GGA-PBE run on WMo (space group P4/mmm), (110) surface, 4.5 Å film finished: work function = 4.47 eV
PBE+D3(BJ) run on CuZnAl4 (space group I422), (100) surface, 12.2 Å film finished: work function = 4.32 eV